DFT results

- Lu3TiH8 (space group Pm-3m): GGA-PBE E_form -0.59 eV/atom
- Zr2VCN2 (space group P-3m1): SevenNet-0 (machine-learned potential) E_form -1.14 eV/atom
- Zr3TiC4 (space group Pm-3m): GGA-PBEsol E_form -0.86 eV/atom
- Ni4GeSi3 (space group R3): LDA E_form -0.41 eV/atom
- Ca3AsCl3 (space group Pm-3m): LDA E_form -2.21 eV/atom
- K3Ba (space group Fm-3m): optB88-vdW E_form 0.10 eV/atom
- Nb3Sb (space group Pm-3n): revPBE E_form -0.24 eV/atom
- AlNbC2 (space group P-6m2): GGA-PBEsol E_form 0.10 eV/atom
- TaW2CN2 (space group P-6m2): PET-MAD-S 1.6 (machine-learned potential) E_form -0.59 eV/atom
- GaAlP2 (space group P3m1): WC E_form -0.50 eV/atom
- YAlN2 (space group P3m1): rSCAN (remark: doubtful: it includes the strain energy of another functional's geometry) E_form -1.42 eV/atom
- LuCuS2 (space group P3m1): r²SCAN E_form -1.58 eV/atom
- ZrHfC (space group R3m): GGA-PBEsol E_form -0.70 eV/atom
- AlB2-type hafnium diboride: PET-OMAD-S (machine-learned potential) E_form -1.05 eV/atom [experiment: formation enthalpy = -336.1 kJ/mol (298 K)]
- HfWVC3 (space group P3m1): PET-OMAD-S (machine-learned potential) E_form -0.47 eV/atom
- AgPN2 (space group I-42d): GGA-PBE E_form 0.04 eV/atom